GGA-PBEsol gives cobalt as a solute on the (111) face of rhodium (Rh) in Fm-3m, No. 225 (Co adatom attached to the close-packed B-type step (triangular microfacet) of unreconstructed vicinal (332), terrace width 12.3 Å, one Co per 8.0 Å of step) a vertical position with respect to the bulk-terminated step edge (positive upward) of -0.27 Å, a signed horizontal distance from the ideal, unrelaxed step edge (downhill positive) of 2.12 Å and a d_min(Co-Rh) of 2.40 Å.